First-principles data

| Compound | Space group | Case | Theory | Remark | Result | expt. |
|---|---|---|---|---|---|---|
| B20 NiSi | P213 | (001) surface, 11.3 Å film | r²SCAN | - | surface formation energy 0.9 J/m2 | - |
| (11$\bar{2}$0) α-Zr surface | P6$_3$/mmc | 6.4 Å thick | r²SCAN | doubtful: the cell's symmetry or starting geometry may have kept it from a lower structure | density of electronic states g(E) within roughly 0.4 eV on either side of the Fermi level 1.332 states/eV per atom | - |
| SnO$_2$ | P3$_2$21 | neutral vacant O site (Va$_{\mathrm{O}}$), 27-atom supercell, Sn-rich conditions | AM05 | doubtful: it includes the strain energy of another functional's geometry | defect formation enthalpy ΔH$_f$ 0.1 eV | - |
| B2 RuAl | Pm-3m | Ag substituting for Ru, 1 in 16 | GGA-PBE | doubtful | density of electronic states g(E) within roughly 0.4 eV on either side of the Fermi level 0.668 states/eV per atom | - |
| (11$\bar{2}$0) NiAs-type PtBi surface | - | 6.5 Å thick | GGA-PBE | doubtful: it includes the strain energy of another functional's geometry | surface formation energy 0.8 J/m2 | - |
| Ag$_3$Pt | Pm$\bar{3}$m | - | rev-vdW-DF2 | - | formation enthalpy 0.0 eV atom⁻¹ | - |
| Ga2Al2C3 | R-3m | (11-20) surface, 5.0 Å film | GGA-PBE | - | mean NN distance 1.963 Å; slab thickness d between the centres of the outermost atoms 3.612 Å; min. internuclear distance 1.918 Å | - |
| AgNO$_2$ | Imm2 | free-standing 2D crystal, N = 3 layers | r²SCAN+D4 | - | calculated E$_{gap}$ 1.1 eV | - |
| (100) AgSi$_4$ surface | Fmmm | 7.4 Å thick | vdW-DF-cx | - | E$_{vac}$ − E$_F$ 4.4 eV | - |
| chalcopyrite CdGeAs$_2$ | - | - | GGA-PBEsol | - | a-axis length 5.940 Å; lattice parameter c 11.33 Å; theoretical density 5.564 g cm⁻³; mean NN distance 2.494 Å; min. internuclear distance 2.452 Å | a = 5.943 Å, density 5.6 g/cm³ (chalcopyrite, 298 K, crystalline) |
| SnGe$_3$ | R3m | - | r²SCAN | - | volume 26 A^3/atom | - |
| GeSi$_2$N$_4$ | I$\bar{4}$2d | neutral vacant Ge site (Va$_{\mathrm{Ge}}$), cell size N$_{atoms}$ = 28 | GGA-PBEsol | - | net μ$_{spin}$ per cell 4 μ_B; largest local spin magnetic moment μ$_{spin}$ 0.430 μ_B | - |
| (001) TiGeSi surface | C2/c | 6.5 Å thick | r²SCAN | - | surface formation energy 1.8 J/m2 | - |
| (110) Th$_3$B$_2$C$_3$ surface | P2/m | 10.4 Å thick | r²SCAN | doubtful: it includes the strain energy of another functional's geometry | surface formation energy 1.0 J/m2 | - |
| (100) TiTaN surface | Cmmm | 10.5 Å thick | PET-OMat-S (machine-learned potential) | - | surface formation energy 2.2 J/m2 | - |
| CsI | - | (001) film, about 8 Å thick, with Rb for the outermost Cs | GGA-PBE | - | E$_{vac}$ − E$_{CBM}$ 1.8 eV | - |